hexagonal TaZn₃ (space group P6₃/mmc), (0001) surface plane, film thickness 6.7 Å by optB86b-vdW (remark: doubtful: it includes the strain energy of another functional's geometry) => surface energy 2.03 J/m²
cubic AlCuIrTi (space group F4̄3m), (110) surface plane, film thickness 10.7 Å by PET-OMAD-S (machine-learned potential) => surface energy 1.82 J/m²
CrCo (space group Pmma), (001) surface, 17.2 Å film by r2SCAN+rVV10 (remark: doubtful: it includes the strain energy of another functional's geometry) => surface energy 3.52 J/m²
AuSb (space group Pnma), (100) surface, 12.3 Å film by PBEsol => surface energy 0.74 J/m²
Rh5AgIn4 (space group P4/mmm), (110) surface, 9.0 Å film by PET-MAD-S 1.6 (machine-learned potential) => surface energy 1.38 J/m²
Ba3Mg2 (space group P4/mmm), (101) surface, 16.8 Å film by LDA (remark: doubtful: it includes the strain energy of another functional's geometry) => surface energy 0.73 J/m²
tetragonal Cu₂Hf₃Rh (space group P4/mmm), (101) surface plane, film thickness 9.2 Å by r²SCAN => surface energy 2.07 J/m²
LaIrRhAs2 (space group P4/nmm), (100) surface, 4.3 Å film by r²SCAN => surface energy 0.95 J/m²